{"formula": "an O vacancy with 2 N in place of 2 O beside it near the interface of amorphous ZrO2 on amorphous Al2O3", "case": "0.1 Å into the amorphous Al2O3 from interface 1", "xc": "r2SCAN", "remark": "one site in one model; involves a charge at which two N have bonded as N2 or its anion; a nearby site is lower; a lower state of another sort isn't counted; includes a wider rearrangement of the stack; the same calculation in HSE06 missed its lab check", "+5/+3 trap level above the valence band edge of amorphous ZrO2 [eV]": 1.45, "+4/+3 trap level above the valence band edge of amorphous ZrO2 [eV]": 1.43, "+3/+2 trap level above the valence band edge of amorphous ZrO2 [eV]": 1.60}